DFT results

Task: estimate the DFT (r2SCAN) result for RbNa$_5$Hg$_2$ in Immm, No. 71.
Answer: net spin moment 0.00 μB per atom

Q: What does r2SCAN+U+rVV10 give for Rb$_3$CoI$_5$ in Pnma, No. 62?
A: The net spin moment is 0.00 μB per atom.